Compound & Symmetry & Functional & Heat of formation [eV per atom] \\
\hline
rubidium potassium iodide RbKI$_{3}$ & Cm, monoclinic & r2SCAN+rVV10 & -1.28 \\